First-principles data

MgAu8Sn2 intermetallic (Immm)
functional: r2SCAN
imaginary part of the dielectric constant due to interband transitions at 0.5 eV: 135
imaginary part of the dielectric constant due to interband transitions at 0.75 eV: 95
imaginary part of the dielectric constant due to interband transitions at 1 eV: 64
imaginary part of the dielectric constant due to interband transitions at 1.25 eV: 35
imaginary part of the dielectric constant due to interband transitions at 1.5 eV: 23
imaginary part of the dielectric constant due to interband transitions at 2 eV: 14

Ca2Ag2In intermetallic (P4/mbm)
functional: r2SCAN
imaginary part of the dielectric constant due to interband transitions at 3 eV: 5.2
imaginary part of the dielectric constant due to interband transitions at 5 eV: 3.5